DFT results

compound, space group, functional, remark, E_f [eV per atom]
Ti5BSn3, P63/mcm, PBEsol, -, -0.58
La-Pd-Al compound LaPdAl, "C2/m, no. 12", r2SCAN, -, -0.80
Sr2MgPBi, "P4/mmm, no. 123", PBEsol, -, -0.77
C12Br8N4S2, "C2/m, no. 12", r2SCAN+D3(BJ), -, 0.35
K2TaSBr5, "I4mm, no. 107", PET-OMAD-S (machine-learned potential), -, -1.38
NbPd, P4/nmm, HSE06, -, -0.40
NbWRu2Ni4Si10, C2, AM05, doubtful: it includes the strain energy of another functional's geometry, -0.39
HfVS3Te, "P3m1, no. 156", rev-vdW-DF2, -, -1.18